Computed values

Formula, Case, Method, Highest occupied orbital energy (2.2 Å apart) [eV], Highest occupied orbital energy (2.4 Å apart) [eV], Highest occupied orbital energy (2.6 Å apart) [eV]
neutral Li atom interacting with a neutral Zn atom in vacuum, lowest electronic state found, scalar-relativistic r²SCAN, -2.97, -3.03, -3.08